Calculated properties

formula	system	theory	result
first intermediate in the aqueous oxidation of the Si-Si bond of SiH2F-SiH3 (a cluster model of silicon) by HO2⁻	3 further explicit waters, etchant at 1 mol/L, multistep oxidation; at this point: adduct	B3LYP-D4/C-PCM	Si-Si distance (bond to the leaving group) 2.355 Å; Si-O distance (new bond) 2.059 Å; angle between the new bond and the bond to the leaving group 89 degrees
the second transition state in the aqueous cleavage of the Si-Si bond of SiH(OSiH3)(SiH3)-SiH3 (a cluster model of silicon's native oxide) by water	3 further explicit waters, in pure water, associative path; at this point: H transfer	B3LYP-D4/C-PCM	Si-Si distance (bond to the leaving group) 2.348 Å; magnitude of the imaginary frequency 249 cm-1
third transition state in the aqueous cleavage of the Si-Si bond of Si(OH)3-SiH2OH (a cluster model of silicon) by HF	3 further explicit waters, etchant at 1 mol/L, associative path; at this point: 2 H transfers	B3LYP-D4/C-PCM	Si-Si distance (bond to the leaving group) 3.904 Å; magnitude of the imaginary frequency 1013 cm-1
second intermediate in the aqueous cleavage of the Si-Si bond of Si(SiH3)2F-SiH3 (a cluster model of silicon) by OH⁻	3 further explicit waters, etchant at 1 mol/L, associative path; at this point: with the bond broken and a new group on the center	B3LYP-D4/C-PCM	Si-Si distance (bond to the leaving group) 4.085 Å; Si-O distance (new bond) 1.642 Å; angle between the new bond and the bond to the leaving group 47 degrees
the first intermediate in the aqueous cleavage of the Si-Si bond of SiH2(OH)-Si(OH)3 (a cluster model of silicon) by HF2⁻	3 further explicit waters, etchant at 1 mol/L, associative path; at this point: adduct	B3LYP-D4/C-PCM	Si-Si distance (bond to the leaving group) 2.356 Å; Si-F distance (new bond) 1.723 Å; angle between the new bond and the bond to the leaving group 100 degrees
second transition state in the aqueous cleavage of the Si-Si bond of Si(SiH3)F2-SiH3 (a cluster model of silicon) by HF with H3O⁺	3 further explicit waters, etchant at 1 mol/L, its parts already together, associative path; at this point: Si-Si breaks and H transfer	B3LYP-D4/C-PCM	Si-Si distance (bond to the leaving group) 2.994 Å; magnitude of the imaginary frequency 114 cm-1
second transition state in the aqueous cleavage of the Si-Si bond of Si(SiH3)F2-SiH3 (a cluster model of silicon) by water (helped by F⁻)	3 further explicit waters, etchant at 1 mol/L, associative path; at this point: Si-Si breaks	B3LYP-D4/C-PCM	Si-Si distance (bond to the leaving group) 3.747 Å; magnitude of the imaginary frequency 141 cm-1
first transition state in the aqueous oxidation of the Si-Si bond of SiF2-Si on an edge of a ten-atom cage cut from silicon and capped with H, as on a (100) face (a cluster model of silicon) by H2O2	3 further explicit waters, etchant at 1 mol/L, multistep oxidation; at this point: Si-O forms and H transfer	B3LYP-D4/C-PCM	Si-Si distance (bond to the leaving group) 2.362 Å; magnitude of the imaginary frequency 347 cm-1; Si-O distance (forming bond) 2.006 Å; angle between the forming bond and the bond to the leaving group 85 degrees
first transition state in the aqueous cleavage of the Si-Si bond of SiF2-Si on an edge of a ten-atom cage cut from silicon and capped with H, as on a (100) face (a cluster model of silicon) by HF	3 further explicit waters, etchant at 1 mol/L, associative path; at this point: Si-F forms and H transfer	B3LYP-D4/C-PCM	Si-Si distance (bond to the leaving group) 2.344 Å; magnitude of the imaginary frequency 173 cm-1; Si-F distance (forming bond) 2.394 Å; angle between the forming bond and the bond to the leaving group 82 degrees
intermediate in the aqueous oxidation of the Si-Si bond of SiH2(OH)-SiH2PH2 (a cluster model of phosphorus-doped silicon) by peracetic acid	3 further explicit waters, etchant at 1 mol/L, multistep oxidation; at this point: adduct	B3LYP-D4/C-PCM	Si-Si distance (bond to the leaving group) 2.374 Å
the intermediate in the aqueous oxidation of the Si-Si bond of Si(SiH3)F2-SiH3 (a cluster model of silicon) by HOCl	3 further explicit waters, etchant at 1 mol/L, multistep oxidation; at this point: adduct	B3LYP-D4/C-PCM	Si-Si distance (bond to the leaving group) 2.370 Å; Si-O distance (new bond) 1.865 Å; angle between the new bond and the bond to the leaving group 85 degrees
the gas-phase oxidative addition Ru(CO)3 + Si2H6 → Ru(SiH3)2(CO)3	-	ωB97X-D3(BJ)	Si-Si distance (broken bond, in the product) 3.16 Å; Si-Si Mayer bond order (broken bond, in the product) 0.06; Ru-Si distance (shorter new bond in the product) 2.33 Å; Ru-Si Mayer bond order (shorter new bond in the product) 0.95; Ru-Si distance (longer new bond in the product) 2.43 Å; Ru-Si Mayer bond order (longer new bond in the product) 0.80